Simulation summary

PBE0@PBE run on zinc-blende CdSe (space group F-43m), (110) surface, 8.6 Å film finished: calculated band gap = 2.84 eV; vs lab value: bulk CdSe (sphalerite, F-43m): band gap 1.7 eV (300 K, direct)
BLYP run on TaRuCoZn (space group F-43m), (110) surface, 8.5 Å film finished: calculated band gap = 0.00 eV
DFT-PBEsol run on tetragonal Hf5N4(1 0 0) (space group I4/m), 3.5 Å film finished: calculated band gap = 0.00 eV
HSE12 run on triclinic Cu4Al4Te3SeS4 (space group P1) finished: calculated band gap = 2.50 eV
HSE12s+SOC run on monoclinic Y2SnTe4(0 0 1) (space group C2/m), 13.5 Å film finished: calculated band gap = 0.97 eV
HSE12s run on tetragonal BSi2P (space group I-42d) finished: calculated band gap = 0.90 eV
DFT-HSE06 run on orthorhombic ScNb2B4(0 1 0) (space group Immm), 5.0 Å film finished: calculated band gap = 0.00 eV
vdW-DF-C09 run on Fe8Ir (space group I4/mmm), (100) surface, 8.5 Å film finished: calculated band gap = 0.00 eV
WC run on orthorhombic In3Te(1 1 0) (space group Pnma), 8.8 Å film finished: calculated band gap = 0.00 eV
DFT-PBEsol run on SrMg4Ga2 (space group Cmmm), (100) surface, 11.3 Å film finished: calculated band gap = 0.00 eV
HSE06@PBE run on trigonal Rb2GeF6 finished: calculated band gap = 8.47 eV
DFT-HSE06 run on orthorhombic SrMg2In6(1 0 0) (space group Immm), 8.9 Å film finished: calculated band gap = 0.00 eV